First-principles data

InGaZnO4 in the amorphous phase, O atom (neighbours Ga at 1.88 Å (which has 4 O), Zn at 1.99 Å (4 O), Zn at 2.11 Å (4 O), In at 2.26 Å (5 O); 1.75 Å from the defect) at an O vacancy (charge +2; the missing O was bonded to 1 In and 2 Zn; nearest metals In at 2.2 Å, Zn at 2.4 Å, Zn at 2.5 Å, Ga at 2.7 Å and Ga at 2.8 Å) by DFT (r2SCAN) (remark: not checked against measurements; a learned potential made the glass; without the cell's charged background, about 0.2 eV higher per unit of positive charge; with the core hole its sign may differ) -> initial-state ΔBE(O 1s) vs. the O mean in the defect-free film 0.88 eV, defect-induced initial-state shift in the O 1s binding energy of the same atom 0.66 eV